ClKO₂ (Cmcm) was studied in r2SCAN, where its ΔHf equals -0.77 eV per atom.

Within r2SCAN, Sc₅Tl₆ (Immm) is found to have a ΔHf of -0.28 eV per atom.

CeIn₂PuSe₄ (P2/m) was studied in r²SCAN+rVV10, where its ΔHf equals -1.38 eV per atom.

Within r²SCAN+rVV10, InSb₃Te₄Y₈ (R3̄m) is found to have a ΔHf of -1.42 eV per atom.

Au₁₀BaPd₂ (Fmmm) was studied in r2SCAN, where its ΔHf equals -0.25 eV per atom.

CdNa₄Tl₃ (P4̄m2) was studied in r2SCAN, where its ΔHf equals -0.17 eV per atom.

Within r2SCAN, Hf₅ScSi₄ (P4/m) is found to have a ΔHf of -0.81 eV per atom.

Br₇Na₃Nb (Cm) was studied in r²SCAN+rVV10, where its ΔHf equals -1.37 eV per atom.

GaNaP₂S₆ (Fdd2) was studied in r2SCAN, where its ΔHf equals -0.63 eV per atom.

KNd(SO₄)₂·H₂O (P2₁/c) was studied in r2SCAN, where its ΔHf equals -2.02 eV per atom.

Within r²SCAN+rVV10, C₉H₁₆O (P3₁) is found to have a ΔHf of -0.18 eV per atom.

Within r2SCAN, Cd₂MgO₆Pu (R3) is found to have a ΔHf of -2.15 eV per atom.

Within r²SCAN+rVV10, Bi₂In₄Mg (Cmmm) is found to have a ΔHf of 0.00 eV per atom.

Within r²SCAN+U, O₂₄P₆Sn₂TiV₃ (P1) is found to have a ΔHf of -2.49 eV per atom.

CoMnScSi₂ (I4̄m2) was studied in r2SCAN, where its ΔHf equals -0.62 eV per atom.

Within r2SCAN, Au₂PtSr₆ (P2₁/c) is found to have a ΔHf of -0.62 eV per atom.

Within r²SCAN+rVV10, C32H24N6O2 (P-1) is found to have a ΔHf of -0.02 eV per atom.

Sc₆Te₈Y (Fm3̄m) was studied in r²SCAN+rVV10, where its ΔHf equals -1.41 eV per atom.

BaBi₂Mn₂ (I4/mmm) was studied in r²SCAN+rVV10, where its ΔHf equals -0.54 eV per atom.

Within r2SCAN, Sc2AuZn (Pmmn) is found to have a ΔHf of -0.65 eV per atom.

Within r2SCAN, Zr4PN2 (Cmcm) is found to have a ΔHf of -1.57 eV per atom.

Fe₂Pd₅Zn (Pbam) was studied in r2SCAN, where its ΔHf equals -0.27 eV per atom.

Cs₂Np₂PaS₆ (C2/m) was studied in r²SCAN+rVV10, where its ΔHf equals -1.93 eV per atom.

CoCr₄Ti₉ (P6₃/mmc) was studied in r2SCAN, where its ΔHf equals 0.01 eV per atom.

CuMg₆Pt₅ (P2/m) was studied in r2SCAN, where its ΔHf equals -0.78 eV per atom.

Au₃SiY₂ (Pmm2) was studied in r2SCAN, where its ΔHf equals -0.87 eV per atom.

Zr4Ag3Au (P4mm) was studied in r2SCAN, where its ΔHf equals -0.25 eV per atom.

Within r2SCAN, AuBaGa (P6̄m2) is found to have a ΔHf of -0.68 eV per atom.

Within r2SCAN, Cr₃Na₃NbS₈ (R3̄m) is found to have a ΔHf of -1.22 eV per atom.

Within r2SCAN, NbVMo (Imma) is found to have a ΔHf of -0.08 eV per atom.

Within r2SCAN, Ga₂LaNi₂ (I4/mmm) is found to have a ΔHf of -0.55 eV per atom.

Ag₂AlSc (Fm3̄m) was studied in r2SCAN, where its ΔHf equals -0.33 eV per atom.